First-principles data

crystal & space group & case & theory & remark & surface energy γ [J/m2] \\
\hline
GaRhZr(10-10) surface & P-62m & film 18.7 angstroms in thickness & PET-OMat-S (machine-learned potential) & - & 1.74 \\
BiC2GeTi4(11-20) surface & P-6m2 & film 4.7 angstroms in thickness & r²SCAN+SOC & doubtful: it includes the strain energy of another functional's geometry & 1.82 \\
AgCu(001) surface & Cmmm & film 12.4 angstroms in thickness & PET-MAD-S 1.6 (machine-learned potential) & - & 1.37 \\
Au4NiSn10(10-11) surface & R-3m & film 7.9 angstroms in thickness & r²SCAN & - & 0.48 \\
CsRbSbTl(010) surface & Imm2 & film 9.3 angstroms in thickness & GGA-PBEsol & - & 0.24 \\
NiRuSb2Ti2(110) surface & I-42d & film 8.5 angstroms in thickness & SevenNet-l3i5 (machine-learned potential) & - & 1.22 \\
AlNi4(100) surface & Imma & film 7.6 angstroms in thickness & r²SCAN & doubtful & 2.24 \\
Sr2PdO3 & Immm & (010) surface, 8.0 Å film & revTPSS & doubtful: it includes the strain energy of another functional's geometry & 1.15 \\
ordered In0.8Al0.2P0.2Sb0.8(100) surface & Imm2 & film 8.9 angstroms in thickness & MACE-MPA-0 (machine-learned potential) & - & 0.37 \\
Co4Pd(11-20) surface & R-3m & film 7.6 angstroms in thickness & GGA-PBEsol & - & 2.36 \\
SnGe3C2 & P3m1 & (11-20) surface, 3.6 Å film & r²SCAN+D3(BJ)+SOC & doubtful: it includes the strain energy of another functional's geometry & 0.97 \\
AuS4V2(100) surface & Imm2 & film 7.8 angstroms in thickness & r²SCAN+rVV10 & - & 1.22 \\